compound & space group & case & functional & remark & result \\
\hline
rhombohedral GST124 & R3m & germanium interstitial, under the most favorable growth conditions for the defect & r²SCAN+rVV10 with HSE06 band edges & further charges may be stable & formation energy with Fermi level at valence band top (charge +4) 2.05 eV; formation energy with Fermi level at valence band top (charge +3) 1.76 eV; formation energy with Fermi level at valence band top (charge +2) 1.50 eV; formation energy with Fermi level at valence band top (charge -1) 2.71 eV; formation energy with Fermi level at valence band top (charge -2) 2.72 eV \\
monoclinic Ga₂Ag₂TeSe₃ & C2 & iron atom occupying a gallium lattice site & DD-RSH-CAM & - & transition level above valence band (0/-1) 0.57 eV; transition level below conduction band (0/-1) 1.18 eV \\
AgGaSiS4 & I-4 & Ga on Si's site, in the growth that favours it most & r²SCAN with HSE06 band edges & further charges may be stable & formation energy with Fermi level in mid gap -0.07 eV \\
orthorhombic BeZnSe₂ (1 1 0) surface & Pmc2₁ & terminated by BeZnSe2 over BeZnSe2 & DFT-r2SCAN & - & tensile surface stress averaged over directions 0.3 N/m \\